Computed values

tetragonal BaFeAsO in P4/nmm by r²SCAN -> Re(ε) at 633 nm 3.1, imaginary dielectric function ε2(633 nm) 4.2
tetragonal La₂MgP₂ in P4/mbm by r²SCAN -> Re(ε) at 633 nm 8.0, imaginary dielectric function ε2(633 nm) 19
Ca2YAu6 in C2/m by r²SCAN -> Re(ε) at 633 nm -4.3, imaginary dielectric function ε2(633 nm) 15
Ca2Cu4GaSn3 in P-4m2 by r²SCAN -> Re(ε) at 633 nm -10, imaginary dielectric function ε2(633 nm) 11
hexagonal YbRh₆As₄ in P6̄m2 by r²SCAN -> Re(ε) at 633 nm 6.4, imaginary dielectric function ε2(633 nm) 20
orthorhombic Ba₃MgGa₄ in Pmmn by r²SCAN -> Re(ε) at 633 nm 0.50, imaginary dielectric function ε2(633 nm) 22
tetragonal CaY₂Au₃ in P4/mmm by r²SCAN -> Re(ε) at 633 nm -5.6, imaginary dielectric function ε2(633 nm) 5.2
tetragonal Ca₂Pd₉Bi in P4/mmm by r²SCAN -> Re(ε) at 633 nm -0.51, imaginary dielectric function ε2(633 nm) 21
monoclinic Pd₄Cu₂Ag₃ in C2/m by r²SCAN -> Re(ε) at 633 nm -7.8, imaginary dielectric function ε2(633 nm) 16
orthorhombic YNbC₂ in Pnma by r²SCAN -> Re(ε) at 633 nm 4.3, imaginary dielectric function ε2(633 nm) 17
cubic Ni₄PdIn in F4̄3m by r²SCAN -> Re(ε) at 633 nm -8.5, imaginary dielectric function ε2(633 nm) 17
orthorhombic Cu₇Se₂S₂ in Cmmm by r²SCAN -> Re(ε) at 633 nm 9.6, imaginary dielectric function ε2(633 nm) 2.9
tetragonal LaPd₄Ga₂ in P4₂/mnm by r²SCAN -> Re(ε) at 633 nm -6.3, imaginary dielectric function ε2(633 nm) 23
monoclinic Au₄ZnSn in P2/m by r²SCAN -> Re(ε) at 633 nm -19, imaginary dielectric function ε2(633 nm) 15
Fe2AuAl3 in P4/mmm by r²SCAN -> Re(ε) at 633 nm -3.7, imaginary dielectric function ε2(633 nm) 21
tetragonal TiPd₉Te₂ in P4/mmm by r²SCAN -> Re(ε) at 633 nm -2.8, imaginary dielectric function ε2(633 nm) 29
tetragonal Ba₃Sn₄Bi in I4/mcm by r²SCAN -> Re(ε) at 633 nm 1.7, imaginary dielectric function ε2(633 nm) 15
tetragonal Ni₄Al₃Si in P4/mmm by r²SCAN -> Re(ε) at 633 nm 3.5, imaginary dielectric function ε2(633 nm) 9.8
rhombohedral CuTi₂S₄ by r²SCAN -> Re(ε) at 633 nm 6.5, imaginary dielectric function ε2(633 nm) 12
tetragonal Cu₂InGa₃ in P4̄m2 by r²SCAN -> Re(ε) at 633 nm -5.0, imaginary dielectric function ε2(633 nm) 34
Ca5RhPd4 in P4/mmm by r²SCAN -> Re(ε) at 633 nm -10, imaginary dielectric function ε2(633 nm) 9.8
tetragonal HfPd₇ in I4/mmm by r²SCAN -> Re(ε) at 633 nm -2.8, imaginary dielectric function ε2(633 nm) 28
La2YMgCo in P4/mmm by r²SCAN -> Re(ε) at 633 nm -6.0, imaginary dielectric function ε2(633 nm) 15
Mg2Au4Al3 in Cmce by r²SCAN -> Re(ε) at 633 nm -12, imaginary dielectric function ε2(633 nm) 14
tetragonal TiTa₂Al in P4/mmm by r²SCAN -> Re(ε) at 633 nm -2.8, imaginary dielectric function ε2(633 nm) 29
IrCu2Zn6 in P-3m1 by r²SCAN -> Re(ε) at 633 nm -13, imaginary dielectric function ε2(633 nm) 23
tetragonal Ag₆AuBi in P4/mmm by r²SCAN -> Re(ε) at 633 nm -15, imaginary dielectric function ε2(633 nm) 11
MoNiRu2 in P4/mmm by r²SCAN -> Re(ε) at 633 nm -12, imaginary dielectric function ε2(633 nm) 55
A15 Mo₃Ir by r²SCAN -> Re(ε) at 633 nm -13, imaginary dielectric function ε2(633 nm) 38
monoclinic Zn₅Ga₇ in C2/m by r²SCAN -> Re(ε) at 633 nm -40, imaginary dielectric function ε2(633 nm) 32
orthorhombic TaNiRhIr in Pmmm by r²SCAN -> Re(ε) at 633 nm 20, imaginary dielectric function ε2(633 nm) 36
cubic MgFe₅ in F4̄3m by r²SCAN -> Re(ε) at 633 nm -1.7, imaginary dielectric function ε2(633 nm) 19